DFT results

r²SCAN predicts that substitutional selenium on the arsenic site (next to 2 Ga and 2 In) in Ga₃InPAs₃ [P1, #1] (1 of 12 replaced) (remark: doubtful) has a ΔE_sub of 0.27 eV.
SevenNet-l3i5 (machine-learned potential) predicts that substitutional aluminum on the zinc site in In₃ZnAsTe₄ [P1, #1] (1 of 4 replaced) has a ΔE_sub of -0.02 eV.
MACE-MPA-0 (machine-learned potential) gives substitutional arsenic on the germanium site in AlFe₆Ge [P4/mmm, #123] (1 of 4 replaced) a ΔE_sub of 0.35 eV.
PBEsol gives substitutional cadmium on the gallium site (14-fold site) in Ga₄PtRu₃ [R3̄m, #166] (1 of 16 replaced) a ΔE_sub of 1.62 eV.
MS0 predicts that Ge substituting for Sn (site 4 of 4) in SrMg2Sn4 [P-1] (1 in 16) (remark: doubtful: it includes the strain energy of another functional's geometry) has a ΔE_sub of 0.13 eV.
SG4 gives substitutional bismuth on the mercury site in HgCdMg₂Se₄ [I4̄2m, #121] (1 of 4 replaced) a ΔE_sub of 1.29 eV.
HSE06 gives substitutional lead on the titanium site (site 2 of 2) in Th2S3-type titanium(III) oxide (1 of 16 replaced) (remark: doubtful: it includes the strain energy of another functional's geometry) a ΔE_sub of 8.18 eV.
HSE06 gives Sb substituting for Se (site 7 of 7) in a sheet of Sn4SSe7 (1 in 21) (remark: doubtful) a ΔE_sub of 2.01 eV.
r²SCAN predicts that substitutional aluminum on the tin site (next to 3 Si and 1 Sn) in Sn₅Ge₇Si₄ [P3m1, #156] (1 of 15 replaced) (remark: doubtful) has a ΔE_sub of -0.22 eV.
r²SCAN predicts that B substituting for Te (site 2 of 2) in mitrofanovite Pt3Te4 [R-3m] (1 in 16) has a ΔE_sub of 1.89 eV.
PET-OMat-S (machine-learned potential) predicts that substitutional hafnium on the zirconium site in AgAuZrMg [F4̄3m, #216] (1 of 8 replaced) has a ΔE_sub of 0.22 eV.
PET-MAD-S 1.6 (machine-learned potential) predicts that Zn substituting for Ga (next to 4 As) in In2Ga2As3Sb [Pmm2] (1 in 8) has a ΔE_sub of 0.29 eV.